wurtzite GaN with Zn on 6.25% of the cation sites and W on 2.08% of the cation sites, stress-free, one quasi-random Ga44Zn3WN48 cell, uniform polarization reversal through the layered hexagonal structure
functional: r2SCAN+rVV10
volume per cation site (at the transition state): 22.35 Å³
c/a ratio (at the transition state): 1.426
calculated band gap (at the transition state): 1.70 eV